Hf3Ge (space group P1), neutral point defect Ge_i, 32-atom supercell, Ge-rich conditions by HSE06 (remark: doubtful: it includes the strain energy of another functional's geometry) -> energy of formation 1.14 eV
ZrHf6N7 (space group C2/m), point defect S_N (site 3 of 4), 1 of 21 replaced by r²SCAN -> density of states within about 0.4 eV of the Fermi energy 0.306 states/eV per atom
Cu3NiSr2Si2 (space group P3m1) by PBEsol (remark: without LO-TO splitting) -> top zone-centre optical mode 347 cm^-1
NiCo2Fe2 (space group R3m), (11-20) face, film thickness 7.4 Å by HSE12s -> density of states within about 0.2 eV of the Fermi energy 0.171 states/eV per atom, spin polarisation of the electronic states near the Fermi level 14.31 %, maximum spin magnetic moment on a single atom 3.488 μB
Ga3Co4Cr (space group P4/mmm), point defect Sn_Ga (14-fold site), 16.7% Sn doping by PBEsol+DMFT -> largest long-lived d-shell local moment in the paramagnetic state 2.030 μB, largest instantaneous d-shell moment m_inst 2.738 μB
GeSb4STe6 (space group P-3m1), point defect Pb_Sb (next to 6 Te), 1 of 12 replaced by LDA (remark: doubtful: it includes the strain energy of another functional's geometry) -> energy of substitution -0.19 eV
Cu2Ag (space group P-3m1), (11-20) face, film thickness 5.4 Å by LDA (remark: doubtful: the k-mesh, or the interpolation on it, may be too coarse) -> density of states within about 0.2 eV of the Fermi energy 0.327 states/eV per atom
Sn2GaInSrBa2 (space group P1) by r²SCAN -> mean atomic volume 35.4 Å³/atom